formula	symmetry	system	theory	remark	result
monoclinic HfO₂	P2₁/c	Ag replacing Hf (Ag_Hf), charge +2, spin 1/2, about C1 symmetry, nucleus: O with 1 Ag at 2.02 Å and 2 Hf at 2.16 to 2.22 Å, 2.63 Å from the atom with the most spin	DD-PBE0 on HSE06 geometries	-	isotropic ¹⁷O hyperfine coupling a -7.15 MHz; axial ¹⁷O hyperfine coupling b (A∥ = a + 2b) -7.35 MHz; quadrupole coupling eQVzz/h of ¹⁷O -11.5 MHz; net spin on the atom (in its Voronoi cell) 0.042 electrons
tetragonal SrTiO₃	I4/mcm	Cr replacing Ti (Cr_Ti), charge +1, spin 1/2, about C1 symmetry, nucleus: O with 1 Cr at 1.75 Å, 1 Ti at 2.28 Å and 3 Sr at 2.63 to 2.82 Å, 1.75 Å from the atom with the most spin	DD-PBE0 on HSE06 geometries	some of the distortion may be the host's own	isotropic ¹⁷O hyperfine coupling a 4.83 MHz; axial ¹⁷O hyperfine coupling b (A∥ = a + 2b) -4.06 MHz; quadrupole coupling eQVzz/h of ¹⁷O -2.57 MHz; net spin on the atom (in its Voronoi cell) -0.072 electrons
cubic Y₂O₃	-	Ge–H complex (Ge_Y–Hᵢ), charge -1, spin 1/2, on the Y site with 6 O at a mean 2.28 Å, about C1 symmetry, nucleus: O with 1 Ge at 1.92 Å and 3 Y at 2.23 to 2.39 Å, 1.92 Å from the atom with the most spin	DFT-HSE06	this charge is never the stable one	isotropic ¹⁷O hyperfine coupling a -3.10 MHz; axial ¹⁷O hyperfine coupling b (A∥ = a + 2b) -7.83 MHz; quadrupole coupling eQVzz/h of ¹⁷O -2.29 MHz; field-gradient asymmetry η 0.23; net spin on the atom (in its Voronoi cell) 0.054 electrons; net s spin on the atom (in its PAW sphere) 0.001 electrons
hafnon (HfSiO₄)	-	Fe replacing Hf (Fe_Hf), charge -2, spin 2, about D2d symmetry, nucleus: O with 1 Si at 1.63 Å and 2 Hf at 2.08 to 2.32 Å, 4.56 Å from the atom with the most spin, mean of 4 alike	PBEsol on HSE06 geometries	-	isotropic ¹⁷O hyperfine coupling a -0.70 MHz; axial ¹⁷O hyperfine coupling b (A∥ = a + 2b) -0.19 MHz; quadrupole coupling eQVzz/h of ¹⁷O -2.56 MHz; net spin on the atom (in its Voronoi cell) 0.002 electrons